Calculated properties

half-Heusler TiPtGe, substitutional Y impurity at the Ti site (Y_Ti), 1 in 8 / r2SCAN meta-GGA (remark: doubtful: the moment doesn't fit the electron count, so bands are partly filled on this k-mesh) / calculated largest energy gap near the Fermi level: 0.904 eV / calculated E_LUMO − E_HOMO: 0.000 eV